{"formula": "LaIrH6", "sg": "R-3m", "case": "Hf substituting for La, 1 in 4", "xc": "DFT-PBEsol", "lattice constant a [Å]": 4.496, "lattice constant c [Å]": 11.58, "mean distance from the doped site to its 12 nearest neighbours [Å]": 2.296, "change in volume per atom [%]": -5.678}
{"formula": "Ba₄GeBr₄", "sg": "C2/m", "xc": "DFT (r2SCAN)", "lattice constant a [Å]": 16.21, "lattice constant b [Å]": 4.836, "lattice constant c [Å]": 11.73}